Simulation summary

| Crystal | Case | Functional | Remark | Initial-state oxygen 1s core-electron binding energy minus its mean value in the film without defects [eV] | Initial-state ΔBE(O 1s) vs. the same atom without the defect [eV] |
|---|---|---|---|---|---|
| low-density amorphous structure of InGaZnO$_4$ at 5.24 grams per cubic centimetre | O atom (bonded to 2 In and 1 Ga; 2.86 Å from the defect) at an O vacancy holding two H (charge 0; as two H on metals; the missing O was bonded to 2 Ga and 1 Zn; nearest metals Ga at 1.9 Å, Zn at 2.1 Å, Ga at 2.2 Å, In at 3.4 Å and Ga at 3.7 Å) | r2SCAN meta-GGA | not checked against measurements; a learned potential made the glass; with the core hole its sign may differ | 0.14 | 0.11 |